Ni6Al5Ge (space group Cmmm) was studied in SOGGA, where its density of states within about 0.4 eV of the Fermi level equals 0.406 states/eV per atom.

ScAgSnS4 (space group Imma) was studied in DFT-HSE06, where its formation energy equals -1.02 eV/atom.

Within DFT-PBEsol, BaZrO3 (space group I4/mcm) (+6.75% shear strain between [100] and [001]) is found to have a mean distance to the nearest neighbour of 2.238 Å, a shortest distance from Ba to its first shell of neighbours of 2.804 Å and a longest distance from Ba to its first shell of neighbours of 3.244 Å.

Within HSE06+D3(BJ), Ti2SiPTe2 (space group P-4m2) is found to have an elastic constant C33 of 78.35 GPa, an elastic constant C44 of 44.65 GPa and a Poisson's ratio (Hill average) of 0.199.

MgLaLuO4 (space group Aem2) was studied in SevenNet-l3i5+D3(BJ) (machine-learned potential), where its lowest optical phonon at the zone centre (negative if imaginary) equals -149.0 cm⁻¹.

Within MACE-MPA-0 (machine-learned potential), MnPd4Ag (space group P-1) is found to have a volume of 15.8 Å³/atom.

Within PBEsol+SOC, CoPtAg2Al4 (space group P4mm) is found to have a net magnetic moment of 0.07 μB/atom.

Within DFT-r2SCAN, Ga3BN2P2 (space group P3m1) (at 12 GPa) is found to have a volume of 13.0 Å³/atom.

C10H10Br4N2Pt (space group C2/m) (on the lattice of C10H10Cl4N2Pt) was studied in r²SCAN+D3(BJ) (remark: doubtful), where its hole mass (harmonic mean over directions) equals 2.212 m_e.

Within PET-OMat-S (machine-learned potential), L12 Ni3Ge (space group Pm-3m) is found to have a longitudinal speed of sound in a polycrystal of 5.809 km/s, a transverse speed of sound in a polycrystal of 3.106 km/s and an elastic Debye temperature of 459.5 K.

Within DFT-PBEsol, InAl5N6 (space group P3m1) (-1% biaxial strain in the (0001) plane) is found to have a hole mass (harmonic mean over directions) of 0.767 m_e, an energy relative to the unstrained cell of 2.940 meV/atom and a mean in-plane stress, positive in tension of -4.117 GPa.

Within SevenNet-l3i5 (machine-learned potential), Fe5CoNi4 (space group Cmmm) (remark: without LO-TO splitting) is found to have a highest zone-center phonon frequency of 268 cm-1.

HfZrPdS6 (space group P1) (+2% biaxial strain in the (010) plane, other dimensions held) was studied in r²SCAN+D3(BJ), where its calculated smallest direct gap equals 1.105 eV.

Within r²SCAN+D3(BJ), COTe (space group R3m) (-1% uniaxial strain along [11-20]) (remark: doubtful) is found to have a hole mass (harmonic mean over directions) of 1.489 m_e.

Within PET-OMAD-S+D3(BJ) (machine-learned potential), C6H7NO3 (space group P21/m) (at 1.5 GPa) is found to have a lowest optical phonon at the zone centre (negative if imaginary) of 54.58 cm⁻¹.

Within DFT (LDA), SnAl2GeP4 (space group Amm2) (Amm2 order with 100% unlike pairs) (remark: doubtful: it includes the strain energy of another functional's geometry) is found to have a formation energy of -0.17 eV/atom.

Au2TaSe (space group R-3m) was studied in HISS, where its calculated band gap equals 0.00 eV.

Within r²SCAN+rVV10, ZrNb3Se8 (space group R-3m) (+2.4% biaxial strain in the (0001) plane, other dimensions held) is found to have a density of states within about 0.4 eV of the Fermi level of 0.566 states/eV per atom, an energy relative to the unstrained cell of 12.46 meV/atom and a mean in-plane stress, positive in tension of 3.450 GPa.

Within DFT-PBEsol, AgAlGeS4 (space group I-4) (-2% uniaxial strain along [001]) is found to have a hole mass (harmonic mean over directions) of 1.147 m_e, a median energy of the optical transitions of 5.516 eV, an energy relative to the unstrained cell of 0.679 meV/atom and a uniaxial stress, positive in tension of -0.470 GPa.

Within BLYP, Mg2Au2Ga (space group Immm) (+3% biaxial strain in the (010) plane) (remark: doubtful: it relaxed to a cell whose proportions differ from the given one's by over 8%) is found to have a calculated band gap of 0.00 eV.

Hf3Si3N8 (space group C2) was studied in DFT-PBEsol (remark: doubtful), where its hole mass (harmonic mean over directions) equals 1.330 m_e.

Ag2GeS3 (space group Cmc21) (-1.2% uniaxial strain along [010]) was studied in DFT-HSE06, where its longest distance from Ag to its first shell of neighbours equals 2.613 Å and its mean transverse strain equals 0.446 %.

Within DFT (LDA), LiVBr4 (space group P2/m) (spins up-up-down) is found to have a net magnetic moment of 0.11 μB/atom.

Within HISS+SOC, La4PtSeS2 (space group Cmmm) is found to have a density of states within about 0.4 eV of the Fermi level of 0.480 states/eV per atom.